r2SCAN+U shifted to the HSE06 gap run on Ca3CoMnO6 (space group C2/c, no. 15) finished: n_b(589 nm) = 2.12, index of refraction at 589 nm for light polarized 35° from the c-axis = 2.12, principal refractive index at 589 nm (38° from a) = 2.21